[DFT-r2SCAN] Pr3ReO8 [P21/c]: electron effective mass = 3.10 electron masses
[DFT-r2SCAN] tetragonal Ti5Ga2Si [I4/mcm]: formation energy = -0.53 eV per atom
[DFT-r2SCAN] Rb5SbO5 [C2]: electrons per atom (filled shells, Rb 4p) = 5.9, band centre from the valence band top (filled shells, Rb 4p) = -10.69 eV, electrons per atom (filled shells, Sb 5s) = 0.8, band centre from the valence band top (filled shells, Sb 5s) = -6.87 eV, electrons per atom (filled shells, Sb 5p) = 1.2, band centre from the valence band top (filled shells, Sb 5p) = -3.43 eV
[DFT-r2SCAN] rhombohedral NiPd4 [R-3m]: width of hyperbolic range = 0.00 eV, mean interband ε2 from 800 to 2500 nm = 51
[DFT-r2SCAN] Mg2HfZr4 [Cmmm]: mean Bader basin volume (Mg) = 19.2 Å³, mean Bader basin volume (Hf) = 24.3 Å³, mean Bader basin volume (Zr) = 25.5 Å³
[DFT-r2SCAN] monoclinic SrPt2InGe [P2_1/m]: reflectance (450 nm) = 50 %, reflectance (550 nm) = 62 %, reflectance (633 nm) = 60 %, reflectance (650 nm) = 60 %
[DFT-r2SCAN] trigonal Na3H2F [P-3m1]: hole mass (in the ab plane) = 2.4 m_e
[DFT-HSE06] orthorhombic SrAlF5 [P2_12_12_1]: computed least direct gap = 9.82 eV, computed band gap with spin-orbit coupling = 9.82 eV